Computed values

At the r2SCAN+rVV10 level, the band of the O-H stretch of weakly hydrogen-bonded OH bonded to Mo and Si (one mode per cell) at the reacting site after the step O-MoOCl3* + H → O-MoOCl2* + HCl (earlier: MoOCl4 binds at O-H and loses Cl as HCl) on α-cristobalite SiO2(101) with a single-silanol density of 4.9 nm⁻² (slab model with a cell area of 1.6 nm²) (remark: the product may have lower forms) shows a mean bond length ⟨r⟩ of the stretching bonds of 0.975 Å, an interatomic force constant along the bond axis, from the Cartesian Hessian of 44.5 eV/Å² and a H···O hydrogen bond distance of 2.35 Å.